Computed values

Q: What does WC give for the (001) surface plane of monoclinic AuSn$_4$Sb (gold tin antimonide) (No. 15) (8.8 Å film)?
A: The work function φ is 4.09 eV.

Task: estimate the HSE06 result for the (11$\bar{2}$0) surface plane of hexagonal Sc$_2$SbTe (No. 194) (8.2 Å film).
Answer: calculated energy gap 0.00 eV

Q: What does HSEsol give for the (11$\bar{2}$0) surface plane of hexagonal Mn$_4$NiAuN$_2$ (manganese nickel gold nitride) (No. 187) (5.6 Å film) (remark: doubtful: it includes the strain energy of another functional's geometry)?
A: The surface energy is 1.52 J/m².

Task: estimate the HSE06 result for Sb on the Te site (Sb$_\text{Te}$) (site 2 of 4) in monoclinic BaCu$_6$SeTe$_6$ (No. 3) (1 in 12) (remark: doubtful: it includes the strain energy of another functional's geometry).
Answer: substitution energy 1.05 eV

Q: What does PBEsol give for the (001) surface of Ti3SiC (Pnma) (5.9 Å film)?
A: The surface energy is 2.54 J/m².

Task: estimate the r2SCAN+D3(BJ) result for 2H-TaS2 (P63/mmc).
Answer: lattice constant a 3.318 Å and unit-cell edge length c 12.10 Å
Experiment gives TaS2 (P63/mmc) a = 3.316 Å (2H (C27)).

Task: estimate the PBEsol result for the (110) surface plane of cubic intermetallic VMn$_2$Ga (No. 225) (4.1 Å film) (remark: doubtful).
Answer: surface energy 2.36 J/m²

Q: What does optPBE-vdW give for Ga on the Sn site (Ga$_\text{Sn}$) in tetragonal intermetallic Sc$_2$Pd$_2$Sn (No. 127) (1 in 6)?
A: The electronic density of states near the Fermi level (within about 0.4 eV) is 0.608 states/eV per atom.

Q: What does r²SCAN give for K2NiBr5 (P4/mmm) (remark: doubtful: the cell's symmetry or starting geometry may have kept it from a lower structure)?
A: The electronic density of states near the Fermi level (within about 0.4 eV) is 0.201 states/eV per atom, the spin polarization ratio near the Fermi energy is 34.83 % and the maximum local spin moment is 0.283 μB.

Q: What does PBEsol+DMFT give for L12 TaCo$_3$?
A: The largest paramagnetic-state d-shell local moment at long times is 0.205 μB, the maximum short-time (τ = 0) d-shell moment is 1.436 μB and the quasi-particle mass in units of the bare band mass is 1.477.

Task: estimate the LDA result for a neutral Se-on-Cl antisite (Se$_\text{Cl}$) in a sheet of AsSeCl (36-atom cell) (remark: doubtful).
Answer: work function φ 6.13 eV

Task: estimate the SOGGA result for CoPt5 (P4/mmm).
Answer: calculated energy gap 0.00 eV

Task: estimate the HSE06 result for tetragonal CaCo$_4$As$_2$ (calcium cobalt arsenide) (No. 136).
Answer: electronic density of states near the Fermi level (within about 0.4 eV) 0.384 states/eV per atom and spin polarization ratio near the Fermi energy -42.64 %

Task: estimate the r2SCAN+SOC result for a neutral Hf vacancy (V$_\text{Hf}$) (site 1 of 3) in orthorhombic intermetallic Hf$_5$In$_3$ (No. 65) (32-atom cell).
Answer: electronic density of states near the Fermi level (within about 0.4 eV) 0.754 states/eV per atom

Task: estimate the r2SCAN-L result for a sheet of Nb2Se (P4/nmm) (3 layers).
Answer: electronic density of states near the Fermi level (within about 0.2 eV) 0.617 states/eV per atom

Q: What does r2SCAN+rVV10 give for vanadium on the Mo site in trigonal sodium hexachloromolybdate(III) (No. 163) (1 in 4) (remark: doubtful: the run may have ended in a false, metastable or unconverged electronic or spin state)?
A: The calculated widest band gap in the vicinity of the Fermi level is 2.410 eV and the calculated occupied-unoccupied gap is 0.000 eV.

Q: What does r²SCAN give for Y on the Nb site (Y$_\text{Nb}$) (7-fold site) in tetragonal Nb$_5$Se$_4$ (niobium selenide) (No. 87) (1 in 15)?
A: The lattice constant a is 9.993 Å, the unit-cell edge length c is 3.507 Å, the mean dopant–neighbour distance over the 7 closest atoms is 2.820 Å and the lattice volume change on a per-atom basis is 2.719 %.

Task: estimate the PBEsol result for a neutral Te vacancy (V$_\text{Te}$) (4-fold site) in monoclinic RhAgTe$_4$ (rhodium silver telluride) (No. 10) (24-atom cell).
Answer: electronic density of states near the Fermi level (within about 0.4 eV) 0.446 states/eV per atom

Task: estimate the r²SCAN result for orthorhombic In$_5$Sb$_2$PS$_3$ (No. 25).
Answer: hole conductivity effective mass (directional harmonic mean) 0.170 m_e, median energy of optical transitions 4.146 eV and excess enthalpy over a mechanical mixture of Pmm2 In$_5$Sb$_3$S$_3$ and Pmm2 In$_5$P$_3$S$_3$ 17.10 meV/atom

Task: estimate the PBEsol result for the (10$\bar{1}$1) surface plane of rhombohedral intermetallic IrRh$_2$In$_4$ (No. 166) (11.5 Å film).
Answer: electronic density of states near the Fermi level (within about 0.2 eV) 0.604 states/eV per atom

Task: estimate the r²SCAN result for the (110) surface of SnSiGe2 (Imm2) (11.8 Å film, hydrogen-capped).
Answer: calculated min. direct gap 1.354 eV

Task: estimate the r²SCAN result for the (010) surface plane of monoclinic Cs$_2$BaCd$_2$O$_4$ (cesium barium cadmium oxide) (No. 12) (4.0 Å film).
Answer: IP 3.17 eV

Task: estimate the r2SCAN+D3(BJ)-ATM result for monoclinic Ta$_6$VMo$_5$C$_2$N$_6$ (No. 8) (far pair) (remark: doubtful: the reference from which the result counts may be unsound).
Answer: pair binding energy (negative = bound) 0.046 eV

Q: What does HSE06+D3(BJ) give for Sb substituting for Se (site 2 of 4) in TiHf2TaSe8 (P2/m) (1 in 16)?
A: The electronic density of states near the Fermi level (within about 0.4 eV) is 0.237 states/eV per atom.